Simulation summary

Compound & Symmetry & Case & Functional & Result \\
\hline
TiAl5 & P-3m1 & - & LDA & DOS near E$_{F}$ (about ±0.4 eV) 0.530 states/eV per atom \\
tetragonal B2 Fe5 Si1 & I4/mcm & - & LDA & DOS near E$_{F}$ (about ±0.4 eV) 0.928 states/eV per atom; spin polarization ratio near the Fermi energy -40.88 %; largest single-site spin moment (m$_{max}$) 1.923 Bohr magnetons \\
monoclinic C1 Hf1 N1 Zr1 & Cm & - & TPSS & DOS near E$_{F}$ (about ±0.4 eV) 0.238 states/eV per atom \\
trigonal Al10 Mo1 W1 & P312 & (0001)-plane biaxial strain: -2% & PBE & DOS near E$_{F}$ (about ±0.4 eV) 0.185 states/eV per atom; strain-induced change in total energy 11.58 meV atom⁻¹; average in-plane stress (tensile positive) -6.134 GPa \\
Pd4GeSi & P-6 & -1.5% biaxial strain in the (0001) plane & r2SCAN & DOS near E$_{F}$ (about ±0.4 eV) 0.211 states/eV per atom; strain-induced change in total energy 3.133 meV atom⁻¹; average in-plane stress (tensile positive) -2.365 GPa \\
Chevrel phase Mo$_{6}$InS$_{8}$ & - & - & r2SCAN & DOS near E$_{F}$ (about ±0.4 eV) 0.444 states/eV per atom \\
tetragonal Ba3 Fe2 O5 Se1 & P4/mmm & - & PBE & DOS near E$_{F}$ (about ±0.4 eV) 0.341 states/eV per atom; spin polarization ratio near the Fermi energy -30.95 %; largest single-site spin moment (m$_{max}$) 3.102 Bohr magnetons \\
TaCr5N6 & P-6m2 & +1.5% biaxial strain in the (0001) plane & r2SCAN & DOS near E$_{F}$ (about ±0.4 eV) 0.718 states/eV per atom \\
tetragonal Mo1 O9 W2 & P4/mmm & - & PBEsol & DOS near E$_{F}$ (about ±0.4 eV) 0.120 states/eV per atom \\
orthorhombic Cd3 Mg3 O8 Sn2 & Pmm2 & same cell size and shape as Mg$_{3}$Cd$_{3}$Zn$_{2}$O$_{8}$ & PBE & DOS near E$_{F}$ (about ±0.4 eV) 0.166 states/eV per atom \\
TaVSe5 & Cmmm & - & PBE & DOS near E$_{F}$ (about ±0.4 eV) 0.706 states/eV per atom \\
hexagonal Al3 C3 Ti1 & P6$_{3}$/mmc & - & optB88-vdW & DOS near E$_{F}$ (about ±0.4 eV) 0.234 states/eV per atom \\